DFT results

ruthenium (Ru) (space group P6$_{3}$/mmc), cleavage fracture on a (0001) plane decorated with Ir_Ru substitutional defects, Ir in the uncleaved crystal, Ir areal density 3.95 nm⁻², i.e. 1 per 4 primitive 2D cells, uncharged cell, interlayer spacing 2.13 Å at the cut by r2SCAN meta-GGA (remark: estimated from the stress that remains) -> length increase ΔL perpendicular to the sheet 0.01 Å
the reaction Al(C2H5)2* + RuCl2(CO)3* → Al(C2H5)2Cl* + RuCl(CO)3* on Al/Ru-terminated RuAl(110) by rev-vdW-DF2 (remark: this method missed its lab check; a much lower path may exist; only an estimate, as no saddle converged) -> activation barrier from reactants adsorbed at infinite separation 1.26 eV